Calculated properties

With SCAN, we obtain for hexagonal CoWP2 [P63/mmc] a N(E) within ~0.4 eV of EF of 0.389 states/eV per atom. With r²SCAN, we obtain for a neutral missing gold atom (next to 1 Au, 12 Ni and 3 Sc) in rhombohedral ScNi8Au3 [R3m] (36-atom host supercell) a mean radial shift ⟨Δr⟩ of the defect's first neighbours (negative if inward) of -0.030 angstrom and a maximum host-atom displacement of 0.206 angstrom. With rev-vdW-DF2, we obtain for a neutral missing cadmium atom in tetragonal CdSn2Te3 [I4/mmm] (30-atom host supercell) a N(E) within ~0.4 eV of EF of 0.324 states/eV per atom. With mBEEF, we obtain for cubic NbRhNi4 [F-43m] a N(E) within ~0.4 eV of EF of 1.011 states/eV per atom. With r²SCAN, we obtain for a (100)-oriented marcasite-type RuN2 surface (6.1-Å-thick slab) a N(E) within ~0.2 eV of EF of 0.805 states/eV per atom. Calculations on a neutral rhodium antisite on the tin site in hexagonal YRh3Sn2 [P6mm] (supercell size: 36 atoms, reference: pure elements) with LDA (remark: doubtful: it includes the strain energy of another functional's geometry) yield a formation energy of 2.34 eV. Calculations on rhombohedral InGa4As2Sb3 [R3m] with PET-MAD-S 1.6 (machine-learned potential) yield a volume of 27.6 Å^3/atom. Calculations on a (11-20)-oriented trigonal BaV2F6 surface [P-31m] (11.0-Å-thick slab) with HSE06 (remark: not the ground state) yield a surface energy γ of 0.63 J/m2. Calculations on a (100)-oriented tetragonal TiPd7 surface [I4/mmm] (5.8-Å-thick slab) with r²SCAN yield a computed band gap Eg of 0.00 eV. Calculations on tetragonal V5W4 [I4/mmm] with MVS yield a N(E) within ~0.4 eV of EF of 0.983 states/eV per atom. With HSE06, we obtain for a neutral missing gold atom in tetragonal LaPdAuSn2 [P4/nmm] (supercell size: 30 atoms, reference: pure elements) (remark: doubtful: it includes the strain energy of another functional's geometry) a formation energy of 1.15 eV. Calculations on the (10-11) surface of MgBe2N2 [P-3m1] (11.4 Å film) with PBEsol+D3 yield a conduction band minimum below the vacuum level of 1.01 eV.